fluorite-type CoSi2 [Fm-3m]
functional: RPBE//rev-vdW-DF2
ΔH_f(298 K), harmonic approximation: -0.419 eV per atom

PtSi [Pnma], (100) surface, outer planes as cut: Pt/Pt/Si/Si at depths of 0.0/0.1/1.0/1.9 Å, axes: 5.7 × 3.6 × 6.0 Å
functional: RPBE//rev-vdW-DF2
remark: not checked against measurements
WF: 5.04 eV
experiment: PtSi (Pnma): work function = 4.97 eV

wurtzite AlN with Li on 16.7% of the cation sites and P on 16.7% of the cation sites, stress-free, one quasi-random Al32Li8P8N48 cell
functional: LDA
remark: the same calculation in r2SCAN+rVV10 missed its lab check; the gap is narrow, which makes responses unsure
ε_∞ perpendicular to c: 4.90
extraordinary component of the high-frequency dielectric tensor, E ∥ c: 5.14

Cu2O(100) with a bridging OH density of 5.6 nm⁻², as a model of the native oxide on Cu, reaction O-H* + Ru(tmm)(CO)3 → O-Ru(CO)3(tmm·H)* (Ru(tmm)(CO)3 = tricarbonyl(trimethylenemethane)ruthenium) at a full inhibitor layer of acetylacetone (enol) (bound by Hacac + OH* → C5H7O2* + H2O; 2.8 per nm²), 10 Pa gas pressure, 1.43 nm² cell
functional: transition-state theory on optB88-vdW//r2SCAN+rVV10
remark: not checked against measurements; a higher saddle may lie on the way; from a constrained structure, not a true saddle; the product can fall back, so it assumes a further step that takes 1 s; the true top may be higher; with estimated vibrations
log10(net TOF / s⁻¹) at 150 °C, without competing reactions: -35.1
log10(net TOF / s⁻¹) at 250 °C, without competing reactions: -31.1
log10(net TOF / s⁻¹) at 350 °C, without competing reactions: -28.3

c-boron nitride, N interstitial (N_i), charge +1, spin 1, about D2d symmetry, nucleus: N with 4 B at 1.52 to 1.58 Å, 2.25 Å from the atom with the most spin, mean of 8 alike
functional: HSE06
remark: the sign means little, as η is near 1
e²Qq/h (¹⁴N): -0.52 MHz
quadrupolar asymmetry parameter η_Q: 0.91

surface reaction N2H4* → NH2NH* + H* over Ru(0001) in the presence of 2.5 adsorbed acac groups per nm², 1.59 nm² cell, acac: acetylacetonate
functional: harmonic transition-state theory on rev-vdW-DF2
remark: this method missed its lab check on clean surfaces' barriers; the barrier may be too high, as the path starts above the reactants' lowest state
log₁₀ of the forward rate constant k_f (s⁻¹) at 200 °C: 3.4
log₁₀ of the forward rate constant k_f (s⁻¹) at 300 °C: 5.3
log₁₀ of the forward rate constant k_f (s⁻¹) at 400 °C: 6.6
log10 k_b (s⁻¹ per site, unit coverages) at 300 °C: 6.8

cubic gallium(III) arsenide [No. 216], Mg on Ga's site at the Ga core of the perfect 60° dislocation, Burgers vector 1/2⟨110⟩, line along ⟨110⟩, glide plane (111), core structure: glide set, with a 5/7 ring and a single period, one defect per 16.0 Å of line
functional: dielectric-dependent r2SCAN hybrid on r2SCAN geometries
remark: the same calculation in r2SCAN missed its lab check in Si; includes the potential of a charged line, which depends on the cell
defect–dislocation interaction energy at defect charge q = -1, with attraction counted as positive: 0.70 eV

gas-phase reaction AlH(CH3)2 + CH3OH → Al(CH3O)(CH3)2 + H2
functional: CCSD(T)//ωB97X-D3(BJ)
remark: the same calculation in ωB97M-V missed its lab check on activation energies
activation enthalpy ΔH‡ at 298 K for the singlet pathway from isolated reactants: -32.3 kJ mol⁻¹